DFT results

DD-PBE0 on HSE06 geometries predicts that the silicon-phosphorus pair (Si_{Hf}–P_{Si}) in hafnium(IV) silicate (HfSiO₄) (I4₁/amd) (0 charge state, S = 1/2, symmetry close to C1) has a net spin on all the Hf atoms of 0.01 electrons, a net spin on all the O atoms of 0.36 electrons, a net spin on all the P atoms of 0.00 electrons and a net spin on all the Si atoms of 0.63 electrons.

PBEsol ΔSCF on r2SCAN+rVV10 geometries gives a surface Hf atom (bonded to 6 O, and to F of the adsorbate; 1.1 Å below the adsorbate-free surface's top heavy atom; Hf-O 1.92 to 2.62 Å, Hf-adsorbate F 2.31 Å) beside reacted hexafluorobutadiene (split into C4F4 (on Hf and O) and 2 × F (on Hf)) on bare monoclinic HfO2(001) (coverage 0.95 per nm²) (remark: its lab check passed, but had no case like this; the surface is metastable, as it has a lower form; other products may be lower; less sure for a transition metal in a compound) a core-level Hf 4f7/2 binding-energy shift (relative to the substrate's own line) of 0.20 eV.

r2SCAN on HSE06 geometries gives the calcium-arsenic pair (Ca_{Ga}–As_{N}) in gallium mononitride (GaN) (charge +2, spin 1/2, about C1 symmetry, nucleus: Ga with 3 N at 1.88 to 1.89 Å, 2.79 Å from the atom with the most spin) a quadrupole coupling eQVzz/h of ⁶⁹Ga of 86.3 MHz and a net spin on the atom (in its Voronoi cell) of 0.023 electrons.

transition-state theory on RPBE with r2SCAN+rVV10's prefactor predicts that an Au adatom on Nb(100) (remark: the same calculation in r2SCAN+rVV10 missed its lab check on barriers) has a rate per path of hopping in the easiest direction (25 °C) of 48000 s⁻¹, a rate per path of hopping in the easiest direction (100 °C) of 1.5e+06 s⁻¹, a rate per path of hopping in the easiest direction (250 °C) of 7.8e+07 s⁻¹ and a rate per path of hopping in the easiest direction (400 °C) of 6.9e+08 s⁻¹.

DFT (r2SCAN) predicts that the hydrogen-carbon pair (Hᵢ–C_{O}) in hafnium zirconate (HfZrO₄) (Pc) (on the O sublattice with 2 Hf and 1 Zr neighbours, average bond length 2.11 Å, total magnetization 1 μB for q = +2 and 0 μB for q = +1, in a metastable structure at q = +1) (remark: it has rearranged away from the named sites; one charge is never the lowest (negative U); the host also self-traps holes; such energies were too low in their lab check) has a vertical emission energy if radiative (hole capture at charge +1) of 0.61 eV and a vertical photoionization energy (hole release from charge +2) of 2.67 eV.

hybrid DFT (HSE06) predicts that the phosphorus-fluorine pair (P_{Si}–F_{O}) in sinoite (disilicon dinitride oxide) (charge +1, spin 1/2, about C1 symmetry, nucleus: O with 2 Si at 1.61 to 1.63 Å, 2.98 Å from the atom with the most spin) has a net p spin on the atom (in its PAW sphere) of 0.011 electrons.

RPBE predicts that equiatomic cobalt-iron (CoFe) (Pm3̄m) (under uniaxial tension along [110], all other stress components relaxed) (remark: not checked against measurements; in PBEsol an instability sets in before the peak) has an engineering tensile strain at the peak stress of 27.5 %.

rev-vdW-DF2 gives TiF₄ on Si-terminated C54 TiSi₂(111) with 17.6 preadsorbed H atoms per nm² (surface cell area 1.36 nm²) (remark: this method missed its lab check on clean surfaces; the surface itself rearranges; the layer has a lower arrangement that the search missed; the search may have missed a lower arrangement of the layer; may include a further rebuilding of the surface) an adsorption energy (negative if bound) of -0.25 eV and a change in adsorption energy from the clean surface (positive if weaker) of -0.03 eV.

hybrid DFT (HSE06) predicts that a titanium atom occupying a tin lattice site in tetragonal rutile tin(IV) oxide (total magnetization (μB): 1 for q = +1, 0 for q = 0) has a transition level above valence band (+1/0) of 0.28 eV and a transition level below conduction band (+1/0) of 2.58 eV.

DFT (r2SCAN) gives interstitial F next to interstitial O in diamond-cubic Ge (Fd-3m) (at the measured lattice, charge +1, Cs symmetry, local vibrational mode: the 3rd highest of 4, mainly a stretch of Ge-F) a share of the mode's kinetic energy (on the defect's F) of 0.81, a share of the mode's kinetic energy (on a Ge 1.76 Å from the defect's O) of 0.10, a share of the mode's kinetic energy (on the defect's O) of 0.06, a share of the mode's kinetic energy (on a Ge 1.82 Å from the defect's O) of 0.02 and an angle of the motion from a ⟨110⟩ direction (for the defect's F) of 14 degrees.

DD-r2SCAN predicts that a palladium atom occupying a germanium lattice site in rutile germanium(IV) oxide (total magnetization (μB): 0 for q = 0, 1 for q = -1) (remark: such barriers missed their lab check, and real ones can be far lower) has a Marcus capture barrier (electron capture at charge 0) of 0.07 eV, a classical capture barrier from the configuration-coordinate curves (hole capture at charge -1) of 1.28 eV and a Marcus capture barrier (hole capture at charge -1) of 1.02 eV.

HSE06 on r2SCAN geometries predicts that a Ga atom (bonded to 4 O at 1.82 to 1.86 Å) in amorphous InGaO_x (In/Ga = 1/1) (pristine structure from quench run 8) (remark: such values missed their lab check; a learned potential made the glass) has a quadrupole coupling C_Q of ⁷¹Ga of 17.1 MHz.

RPBE//rev-vdW-DF2 predicts that the reaction Si2Cl6* → SiCl2SiCl3* + Cl* on Ni/Si-terminated NiSi(111) precovered with 6.9 CO per nm² (1.16 nm² cell) (remark: the surface itself rearranges; the barrier may be too low, as DFT didn't follow the whole path; the reactant is unbound in this method, so this means little) has an activation barrier from the adsorbed reactant of 1.72 eV.

optB88-vdW//rev-vdW-DF2 gives CH₂OH on the (110) surface of molybdenum precovered with 8.9 chlorine atoms per nm² (surface cell area 1.12 nm²) (remark: the same calculation in rev-vdW-DF2 missed its lab check on clean surfaces; the layer rearranges into a higher form than its reference, and a lower one may exist) a formation energy (against CH4(g), H2O(g) and H2(g)) of 2.16 eV and a change in adsorption energy from the clean surface (positive if weaker) of 1.68 eV.

RPBE on r2SCAN geometries gives Ni on Sc's site in ScAl (Pm-3m) (remark: not checked against measurements; may not be converged with the cell's size) a solution energy (against bulk Ni and bulk Sc) of 0.19 eV.

DD-PBE0 on r2SCAN+rVV10 geometries predicts that perovskite-type BaZrO₃ with 1 Zn on the Zr sublattice and 1 vacancy on the O sublattice per 8 formula units (energetically most favorable arrangement found, stress-free monoclinic cell (Cm)) (remark: not checked against measurements; its symmetry isn't settled) has a calculated band gap of 4.10 eV.